Within PBE0-D3(BJ), the gas-phase reaction NiMe2(tmeda) → NiMe(tmeda) + Me (tmeda: tetramethylethylenediamine) is found to have a bond dissociation enthalpy at 298 K of 185.9 kJ/mol and a reaction entropy at 298 K and 1 bar of 197 J/(mol K).
gaseous W(NH2)3 (name: triamidotungsten) was studied in binary-encounter-Bethe (BEB) theory on Hartree-Fock orbitals with an ωB97M-V threshold (remark: not checked against measurements; Hartree-Fock's electronic state may differ from DFT's), where its total electron-impact ionization cross section at 8 eV equals 0.0898 Å², its total electron-impact ionization cross section at 10 eV equals 0.493 Å², its total electron-impact ionization cross section at 12 eV equals 1.46 Å², its total electron-impact ionization cross section at 15 eV equals 3.07 Å², its total electron-impact ionization cross section at 20 eV equals 5.94 Å² and its total electron-impact ionization cross section at 30 eV equals 9.81 Å².
Within optB88-vdW//r2SCAN+rVV10, the reaction Ru(dmbd)(CO)2* + H2 → RuH(CO)2(dmbd·H)* on amorphous Al2O3 (7.2 OH/nm²) after the reaction Ru(dmbd)(CO)3 → Ru(dmbd)(CO)2* + CO (1.11 nm² cell) (remark: not checked against measurements; a higher saddle may lie on the way; an unconfirmed saddle; one patch of a glass that a learned potential made; the slab has a lower form) is found to have an activation barrier (from the adsorbed state) of 1.10 eV and a transition-state energy (relative to the separated reactants) of 0.96 eV.
an intermediate in the gas-phase exchange of ligands between AlF3 and Al(C2H5)3 to give Al(C2H5)F2 and Al(C2H5)2F (singlet, with both the old and the new bonds) was studied in ωB97X-D3(BJ), where its Al-F distance (bond that the reaction forms) equals 1.84 Å and its Al-F Mayer bond order (bond that the reaction forms) equals 0.53.